Calculated properties

* La3Ni2Al3 (space group Cmcm, #63): r²SCAN C44 16.4 GPa, C55 30.2 GPa, C66 17.5 GPa
* AgInP2Se6 (space group P-31c, #163): HSE theoretical VBM–CBM gap 1.45 eV
* ScZn5 (space group P6/mmm, #191): r²SCAN formation energy per atom -0.26 eV/atom
* TiTa2Be9 (space group R-3m, #166): r²SCAN cell volume per atom 10.4 Å³ per atom